Re at the coincidence interface of Mo(110) with two sheets of graphene, one solute atom per 1.12 nm², matched at 16:22 surface cells, rotated by 6.2°, graphene strained by -0.1% and -2.6% by r2SCAN+rVV10 (remark: the same calculation in r2SCAN missed its lab check; an idealized interface, with no sites tried inside the graphene) -> Rice–Wang ΔW_sep per solute atom (solute on the graphene fracture surface, < 0 if embrittling) 7.66 eV, ΔW_sep/A with the solute on the graphene cleavage surface 1.10 J/m2